MnNiSn [#216], (110) facet, film thickness 6.1 Å; r2SCAN meta-GGA (remark: doubtful); spin polarisation near the Fermi level: -4.43 %